Calculated properties

When AlCu (space group P6/mmm) (-2.4% uniaxial strain along [1-100]) is calculated with HSEsol, the theoretical E_gap is 0.00 eV. When unstrained AlCu (C2/m) is measured, the band gap is 0 eV (metallic, no gap).
We ran DFT-HSE06 on zinc-blende ZnSe (space group F-43m, cubic) ([110] axis strained by +2.25%, remaining dimensions unchanged) and found that its theoretical E_gap is 2.27 eV. When unstrained ZnSe (zincblende, F-43m) is measured, the band gap is 2.67 eV.
When triclinic CsTlCu2BrCl3 (space group P1, triclinic) is calculated with DFT-HSE06 (remark: doubtful: it relaxed to a cell whose proportions differ from the given one's by over 8%), the theoretical E_gap is 4.19 eV.
We ran mTASK on SrPb2O2Cl2 (space group C2/m) and found that its theoretical E_gap is 4.04 eV.